DFT results

Ba₂Fe₃O₈ in No. 2, at 300 K by r2SCAN+U -> median free path (heat carriers) 24 nm, median speed (heat carriers) 2.7 km/s, median lifetime (heat carriers) 8.4 ps
LiGaSiO4 in Pna21 by r2SCAN -> largest longitudinal e 0.69 C/m², largest longitudinal d 6.7 pC/N, largest shear d 9.1 pC/N, size of hydrostatic d 1.9 pC/N, largest longitudinal g 122 mV m/N, largest thickness coupling k2 7.2 %
Pb₂O₃ in No. 14, negative charge carriers (e⁻) by r2SCAN+SOC -> highest power factor over relaxation time (300 K) 12 ×10¹⁰ W/(m K² s), highest power factor over relaxation time (600 K) 24 ×10¹⁰ W/(m K² s), highest power factor over relaxation time (900 K) 32 ×10¹⁰ W/(m K² s)
Zr₂Ru₃Sb₂ in No. 160, negative charge carriers (e⁻) by HSE06+SOC -> Seebeck coefficient at 900 K (doping 1e+18 per cm³) -20 μV/K, Seebeck coefficient at 900 K (doping 1e+19 per cm³) -663 μV/K, Seebeck coefficient at 900 K (doping 1e+20 per cm³) -487 μV/K, Seebeck coefficient at 900 K (doping 1e+21 per cm³) -288 μV/K
InSbS₄ in No. 10, hole transport by HSE06+SOC -> Seebeck coefficient at 300 K (doping 1e+18 per cm³) 532 μV/K, Seebeck coefficient at 300 K (doping 1e+19 per cm³) 335 μV/K, Seebeck coefficient at 300 K (doping 1e+20 per cm³) 152 μV/K, Seebeck coefficient at 300 K (doping 1e+21 per cm³) 43 μV/K
Ag₂FeGeS₄ in No. 82, at 300 K by r2SCAN -> frequency below which heat is carried in 100 nm grains (50%) 34 cm-1, frequency below which heat is carried in 100 nm grains (90%) 124 cm-1
CuAl₅Se₈ in No. 5 by r2SCAN -> strongest Raman line 138 cm-1, strongest Raman line percent of area 24, strongest Raman line efficiency 730 ×10⁻⁹ per cm per sr, total Raman efficiency 3000 ×10⁻⁹ per cm per sr, mean electronic permittivity 5.91
LuAlO3 in Pnma, at 300 K by r2SCAN -> lattice thermal conductivity within one 100 nm grain (a) 5.8 W/(m K), lattice thermal conductivity within one 100 nm grain (b) 6.6 W/(m K), lattice thermal conductivity within one 100 nm grain (c) 6.2 W/(m K)